* gas-phase dissociative ionization e⁻ + CoCp(NCMe) → Co(NCMe)⁺ + Cp + 2 e⁻, NCMe: acetonitrile: B2GP-PLYP-D3(BJ)//ωB97X-D3(BJ) (remark: not checked against measurements; a ground state's spin is unsure; spin-contaminated) thermochemical threshold energy at 0 K 8.73 eV
* electron-induced dipolar dissociation of gaseous WCl4(NH2) into WCl4⁺ and NH2⁻: CCSD(T)//ωB97X-D3(BJ) (remark: not checked against measurements) thermochemical threshold energy at 0 K 10.56 eV
* gas-phase dissociative electron attachment e⁻ + ZrH(iPr)3 → ZrH(iPr)2⁻ (rearranged) + iPr: r²SCAN-D4//ωB97X-D3(BJ) (remark: not checked against measurements; a ground state's spin is unsure) thermochemical threshold energy at 0 K 2.27 eV
* gas-phase dissociative ionization e⁻ + NbF4(NHtBu) → NbF3(NHtBu) + F⁺ + 2 e⁻: ωB97M-V//ωB97X-D3(BJ) (remark: not checked against measurements) thermochemical threshold energy at 0 K 22.62 eV
* gas-phase ion-pair formation e⁻ + La(OEt)3 → La(OEt)2⁺ + OEt⁻ + e⁻: r²SCAN-D4//ωB97X-D3(BJ) (remark: not checked against measurements) thermochemical threshold energy at 0 K 7.57 eV
* gas-phase electron-impact dissociative ionization Co(CO)2(NO)(OH2) + e⁻ → H2O⁺ + Co(CO)2(NO) + 2e⁻: CCSD(T)//ωB97X-D3(BJ) (remark: not checked against measurements; some of this molecule's thresholds have a large triples correction) thermochemical threshold energy at 0 K 13.16 eV
* the gas-phase dissociative ionization e⁻ + MoO2Cl2(thf) → MoOCl2(thf)⁺ + O + 2 e⁻, thf: tetrahydrofuran: PBE0-D3(BJ)//ωB97X-D3(BJ) (remark: not checked against measurements) thermochemical threshold energy at 0 K 12.49 eV
* the gas-phase dissociative electron attachment e⁻ + VO(OEt)3 → V(OEt)3 + O⁻: ωB97M-V//ωB97X-D3(BJ) (remark: not checked against measurements) thermochemical threshold energy at 0 K 4.34 eV
* the gas-phase ion-pair formation e⁻ + AlH2(NiPr2) → AlH(NiPr2)⁺ + H⁻ + e⁻: CCSD(T)//ωB97X-D3(BJ) (remark: not checked against measurements) thermochemical threshold energy at 0 K 8.81 eV
* gas-phase ion-pair formation e⁻ + AlCl(NMe2)2 → AlCl(NMe2)⁻ + NMe2⁺ (rearranged) + e⁻: PBE0-D3(BJ)//ωB97X-D3(BJ) (remark: not checked against measurements) thermochemical threshold energy at 0 K 7.90 eV
* gas-phase ion-pair formation e⁻ + Sn(NHMe)(NEtMe) → Sn(NHMe)⁻ + NEtMe⁺ (rearranged) + e⁻: CCSD(T)//ωB97X-D3(BJ) (remark: not checked against measurements) thermochemical threshold energy at 0 K 7.35 eV
* the gas-phase dissociative electron attachment e⁻ + MnCp(CO)2(OH2) → Mn(CO)2(OH2)⁻ (as loosely held pieces) + Cp: PBE0-D3(BJ)//ωB97X-D3(BJ) (remark: not checked against measurements; the double hybrid and the other functionals disagree; a ground state's spin is unsure) thermochemical threshold energy at 0 K 2.65 eV
* gas-phase dissociative electron attachment e⁻ + YCp2Br → YCpBr + Cp⁻: PBE0-D3(BJ)//ωB97X-D3(BJ) (remark: not checked against measurements) thermochemical threshold energy at 0 K 2.73 eV
* the gas-phase dissociative ionization e⁻ + Sn(iPr)(NMe2)3 → Sn(iPr)(NMe2)2 + NMe2⁺ (rearranged) + 2 e⁻: PBE0-D3(BJ)//ωB97X-D3(BJ) (remark: not checked against measurements) thermochemical threshold energy at 0 K 8.21 eV
* gas-phase dissociative ionization e⁻ + SnF(hmds) → Sn(hmds)⁺ + F + 2 e⁻, hmds: bis(trimethylsilyl)amido: B2GP-PLYP-D3(BJ)//ωB97X-D3(BJ) (remark: not checked against measurements) thermochemical threshold energy at 0 K 10.89 eV
* gas-phase ion-pair formation e⁻ + Mo(C2Me2)(CO)5 → Mo(CO)5⁻ + MeC≡CMe⁺ + e⁻, C2Me2: 2-butyne: ωB97M-V//ωB97X-D3(BJ) (remark: not checked against measurements) thermochemical threshold energy at 0 K 8.54 eV
* gas-phase ion-pair formation e⁻ + SbH2(OSiMe3) → SbH(OSiMe3)⁺ + H⁻ + e⁻: r²SCAN-D4//ωB97X-D3(BJ) (remark: not checked against measurements) thermochemical threshold energy at 0 K 9.50 eV
* gas-phase dissociative ionization e⁻ + ZrCpF2 → ZrCpF⁺ + F + 2 e⁻: CCSD(T)//ωB97X-D3(BJ) (remark: not checked against measurements) thermochemical threshold energy at 0 K 12.88 eV
* the gas-phase ion-pair formation e⁻ + BCl2(NC4H8) → BCl2⁻ + NC4H8⁺ (rearranged) + e⁻, ligand: pyrrolidino: B2GP-PLYP-D3(BJ)//ωB97X-D3(BJ) (remark: not checked against measurements) thermochemical threshold energy at 0 K 9.35 eV
* gas-phase dissociative electron attachment e⁻ + CrCp(CO)(NO) → Cr(CO)(NO)⁻ + Cp: B2GP-PLYP-D3(BJ)//ωB97X-D3(BJ) (remark: not checked against measurements; a ground state's spin is unsure) thermochemical threshold energy at 0 K 2.68 eV
* gas-phase dissociative ionization e⁻ + CrO2(OiPr)2 → CrO(OiPr)2 + O⁺ + 2 e⁻: B2GP-PLYP-D3(BJ)//ωB97X-D3(BJ) (remark: not checked against measurements; the double hybrid and the other functionals disagree; spin-contaminated) thermochemical threshold energy at 0 K 20.07 eV
* the gas-phase dissociative ionization e⁻ + CrCp(CO)(NO) → CrCp(NO) + CO⁺ + 2 e⁻: ωB97M-V//ωB97X-D3(BJ) (remark: not checked against measurements; spin-contaminated; a ground state's spin is unsure) thermochemical threshold energy at 0 K 15.42 eV
* the gas-phase dissociative electron attachment e⁻ + BMe2(tBu) → BMe(tBu) + CH3⁻: r²SCAN-D4//ωB97X-D3(BJ) (remark: not checked against measurements) thermochemical threshold energy at 0 K 4.19 eV
* gas-phase ion-pair formation e⁻ + BMe2(hfac) → BMe2⁺ + hfac⁻ + e⁻, hfac: hexafluoroacetylacetonato: PBE0-D3(BJ)//ωB97X-D3(BJ) (remark: not checked against measurements) thermochemical threshold energy at 0 K 7.60 eV
* the gas-phase dissociative ionization e⁻ + InMe2Ph → InMe2 + Ph⁺ + 2 e⁻: CCSD(T)//ωB97X-D3(BJ) (remark: not checked against measurements) thermochemical threshold energy at 0 K 11.51 eV
* gas-phase dissociative ionization e⁻ + TeMe(NHtBu) → TeMe⁺ + NHtBu + 2 e⁻: CCSD(T)//ωB97X-D3(BJ) (remark: not checked against measurements) thermochemical threshold energy at 0 K 10.40 eV
* the gas-phase dissociative electron attachment e⁻ + AsMe2(NEtMe) → AsMe(NEtMe)⁻ + CH3: r²SCAN-D4//ωB97X-D3(BJ) (remark: not checked against measurements) thermochemical threshold energy at 0 K 1.71 eV
* gas-phase dissociative ionization e⁻ + Sn(allyl)2 → Sn(allyl) + allyl⁺ + 2 e⁻: CCSD(T)//ωB97X-D3(BJ) (remark: not checked against measurements) thermochemical threshold energy at 0 K 9.97 eV
* appearance of SbCl2(thf)⁺ from gas-phase SbCl3(thf) by electron impact, with neutral Cl and 2 electrons as the other products, thf: tetrahydrofuran: B2GP-PLYP-D3(BJ)//ωB97X-D3(BJ) (remark: not checked against measurements) thermochemical threshold energy at 0 K 9.73 eV
* gas-phase dissociative ionization e⁻ + MgCp2(OH2) → MgCp2⁺ + H2O + 2 e⁻: PBE0-D3(BJ)//ωB97X-D3(BJ) (remark: not checked against measurements) thermochemical threshold energy at 0 K 8.02 eV
* the gas-phase dissociative ionization e⁻ + PtHMe(cod) → PtHMe⁺ + cod + 2 e⁻, cod: 1,5-cyclooctadiene: r²SCAN-D4//ωB97X-D3(BJ) (remark: not checked against measurements) thermochemical threshold energy at 0 K 11.45 eV
* the gas-phase dissociative electron attachment e⁻ + Cr(CO)4(PF3) → Cr(CO)4 + PF3⁻: ωB97M-V//ωB97X-D3(BJ) (remark: not checked against measurements) thermochemical threshold energy at 0 K 1.85 eV